Hf2CoNi (P4/mmm) by DFT (r2SCAN) → plasma energy ħω_p 3.72 eV, rms Fermi velocity ⟨v_F²⟩^(1/2) 3.43 ×10⁵ m/s, ρ_0 × λ 13.2 ×10⁻¹⁶ Ω m², lowest free-carrier plasma energy 3.39 eV, maximum Drude plasma frequency 4.29 eV, ρλ along the most favorable axis 10.1 ×10⁻¹⁶ Ω m²